{"formula": "bare W(110)", "case": "reaction C3H7O* + H2O → iPrOH + OH* at a full inhibitor layer of isopropanol (bound by iPrOH → C3H7O* + ½ H2; 4.0 per nm²), 1.48 nm² cell", "xc": "rev-vdW-DF2//r2SCAN+rVV10", "remark": "r2SCAN+rVV10 missed its lab check on layers' densities and losses", "ΔEr for forming the adsorbed products from the non-interacting reactants [eV]": -0.31, "ΔE_rxn (separated reactants → separated products) [eV]": 0.62, "energy of the separated products relative to the separated reactants, with surface annealing [eV]": 0.35, "desorption energy E_des of the gas-phase product [eV]": 0.93}
{"formula": "amorphous SiO2 with 4.1 OH/nm²", "case": "reaction O-[C10H23Si]* + HfCp(NMe2)3 → O-Hf(C5H5)(NMe2)2* + [C10H23Si]NMe2 (HfCp(NMe2)3 = (cyclopentadienyl)tris(dimethylamido)hafnium) at a full inhibitor layer of (dimethylamino)dimethyl(octyl)silane (bound by SiMe2(nOct)(NMe2) + H* → SiC10H23* + C2H7N; 2.8 per nm²), 1.45 nm² supercell", "xc": "r2SCAN+rVV10", "remark": "not checked against measurements; a spectator ligand has slipped on or left its metal; one patch of a glass that a learned potential made; the slab has a lower form", "ΔEr for forming the adsorbed products from the non-interacting reactants [eV]": 2.08}
{"formula": "amorphous Si2N2O with 1.7 NH2, 3.4 OH and 3.4 NH per nm²", "case": "reaction O-H* + Hf(OtBu)4 → O-Hf(OtBu)3* + tBuOH (Hf(OtBu)4 = tetrakis(tert-butoxo)hafnium), 1.18 nm² cell", "xc": "optB88-vdW//r2SCAN+rVV10", "remark": "not checked against measurements; its edge-sharing tetrahedra may be unusually reactive; one patch of a glass that a learned potential made; the slab has a lower form", "ΔEr for forming the adsorbed products from the non-interacting reactants [eV]": -1.54, "ΔE_rxn (separated reactants → separated products) [eV]": -1.19, "energy of the separated products relative to the separated reactants, with surface annealing [eV]": -1.27, "desorption energy E_des of the gas-phase product [eV]": 0.35}
{"formula": "clean TiN(100)", "case": "reaction Mo(cht)(CO)3 → Mo(cht)(CO)2* + CO* (and then CO leaves to the gas; Mo(cht)(CO)3 = tricarbonyl(cycloheptatriene)molybdenum) at a full inhibitor layer of pyridine (bound by pyridine → C5H4N* + ½ H2; 4.5 per nm²), less one molecule per cell,, 1.78 nm² supercell", "xc": "r2SCAN+rVV10", "remark": "not checked against measurements", "ΔEr for forming the adsorbed products from the non-interacting reactants [eV]": 0.86, "ΔE_rxn (separated reactants → separated products) [eV]": 0.56}
{"formula": "clean molybdenum (110) surface", "case": "reaction [C4H7O]* + MoF6 → F* + [C4H7O]MoF5* at a full inhibitor layer of butanal (bound by butanal → C4H7O* + ½ H2; 5.9 per nm²), less one molecule per cell,, 1.54 nm² supercell", "xc": "optB88-vdW//r2SCAN+rVV10", "remark": "not checked against measurements", "ΔEr for forming the adsorbed products from the non-interacting reactants [eV]": -1.36}
{"formula": "clean copper (111) surface", "case": "reaction [C4H9S]* + AlEt3 → Et* + [C4H9S]AlEt2 (AlEt3 = triethylaluminium) at a full inhibitor layer of butanethiol (bound by BuSH → C4H9S* + ½ H2; 6.1 per nm²), 1.48 nm² supercell", "xc": "r2SCAN+rVV10", "remark": "not checked against measurements; a surface atom is drawn up, over an unknown barrier", "ΔEr for forming the adsorbed products from the non-interacting reactants [eV]": 1.57, "ΔE_rxn (separated reactants → separated products) [eV]": 2.18}
{"formula": "clean ruthenium (0001) surface", "case": "reaction AlEt3 → AlEt2* + Et* (AlEt3 = triethylaluminium) at a full inhibitor layer of butanethiol (bound by BuSH → C4H9S* + ½ H2; 5.7 per nm²), less one molecule per cell,, 1.57 nm² supercell", "xc": "optB88-vdW//r2SCAN+rVV10", "remark": "not checked against measurements", "ΔEr for forming the adsorbed products from the non-interacting reactants [eV]": -0.37}
{"formula": "dimerized Si(100)-(2×1) slab bearing one OH per dimer along one side of the row and one H per dimer along the other", "case": "reaction Si-H* + Ru(tmm)(CO)3 → Si-Ru(CO)3(tmm·H)* (Ru(tmm)(CO)3 = tricarbonyl(trimethylenemethane)ruthenium) at a full inhibitor layer of (dimethylamino)trimethylsilane (bound by SiMe3(NMe2) + H* → SiC3H9* + C2H7N; 3.4 per nm²), less one molecule per cell,, 1.18 nm² supercell", "xc": "optB88-vdW//r2SCAN+rVV10", "remark": "not checked against measurements", "ΔEr for forming the adsorbed products from the non-interacting reactants [eV]": 0.77}
{"formula": "aminated (001) facet of monoclinic HfO2 with bridge sites occupied by NH2 at 3.8 groups/nm² and OH at 3.8 groups/nm²", "case": "reaction O-H* + HfCl4 → O-HfCl3* + HCl at a full inhibitor layer of butanethiol (bound by BuSH + NH2* → C4H9S* + NH3; 3.8 per nm²), less one molecule per cell,, 1.06 nm² supercell", "xc": "rev-vdW-DF2//r2SCAN+rVV10", "remark": "not checked against measurements; the slab has a lower form", "ΔE_rxn (separated reactants → separated products) [eV]": -0.10}
{"formula": "amorphous MoO3 with 4.1 OH per nm² (a model of molybdenum's native oxide)", "case": "reaction O-H* + Mo(MeCp)(CO)2(NO) → O-Mo(CO)2(NO)* + MeCpH (Mo(MeCp)(CO)2(NO) = dicarbonyl(methylcyclopentadienyl)(nitrosyl)molybdenum), 1.46 nm² cell", "xc": "rev-vdW-DF2//r2SCAN+rVV10", "remark": "not checked against measurements; a structure isn't fully relaxed; one patch of a glass that a learned potential made", "ΔE_rxn (separated reactants → separated products) [eV]": 0.08, "desorption energy E_des of the gas-phase product [eV]": 0.87}
{"formula": "clean rhodium (111) surface", "case": "reaction MoF6 → MoF5* + F*, 0.99 nm² supercell", "xc": "rev-vdW-DF2//r2SCAN+rVV10", "remark": "not checked against measurements; its electronic state is in doubt; r2SCAN+rVV10's magnetism here may be an artefact", "reaction energy to the adsorbed products relative to the separated reactants (annealed surface) [eV]": -0.59}
{"formula": "amorphous Al2O3 with 7.2 OH per nm²", "case": "reaction C8H11O2Si* + H2 → C8H12O2Si + H* at a full inhibitor layer of trimethoxy(phenyl)silane (bound by SiPh(OMe)3 + H* → SiC8H11O2* + CH4O; 1.8 per nm²), 1.11 nm² cell", "xc": "HSE06-D3(BJ)//r2SCAN+rVV10", "remark": "r2SCAN+rVV10 missed its lab check on layers' densities and losses; one patch of a glass that a learned potential made; the slab has a lower form", "ΔE_rxn (separated reactants → separated products) [eV]": 2.41}
{"formula": "amorphous Si3N4 functionalized with fluorine at 4.3 atoms/nm² and NH at 4.3 groups/nm²", "case": "reaction Hf(OtBu)4 → Hf(OtBu)3* + OtBu* (opening one of the surface's Si-N bonds; Hf(OtBu)4 = tetrakis(tert-butoxo)hafnium), 1.16 nm² supercell", "xc": "HSE06-D3(BJ)//r2SCAN+rVV10", "remark": "not checked against measurements; its edge-sharing tetrahedra may be unusually reactive; one patch of a glass that a learned potential made; the slab has a lower form", "ΔEr for forming the adsorbed products from the non-interacting reactants [eV]": -1.07}
{"formula": "OH-terminated wz-CoO(0001), 5.7 bridge-bonded OH per nm², a model for cobalt's native oxide", "case": "reaction RuCpEt(CO)2 → Ru(C5H5)Et(CO)* + CO (RuCpEt(CO)2 = dicarbonyl(cyclopentadienyl)(ethyl)ruthenium), 1.40 nm² supercell", "xc": "optB88-vdW//r2SCAN+rVV10", "remark": "not checked against measurements; other bonds change too; this method nearly closes the oxide's gap", "ΔE_rxn (separated reactants → separated products) [eV]": 0.78, "desorption energy E_des of the gas-phase product [eV]": 0.70}